Simulation summary

At the DFT-r2SCAN level, PtIr3B3 (R-3, #148) shows a C_abs/V of a small sphere in water (400–700 nm) of 17 μm²/μm³ and a C_abs/V of a small sphere in water (700–1350 nm) of 4.3 μm²/μm³.
At the DFT-r2SCAN level, ZnPdRhY (F-43m, #216) shows a reflectivity for light of wavelength 450 nm of 47 %, a reflectivity for light of wavelength 550 nm of 54 %, a reflectivity for light of wavelength 633 nm of 59 % and a reflectivity for light of wavelength 650 nm of 59 %.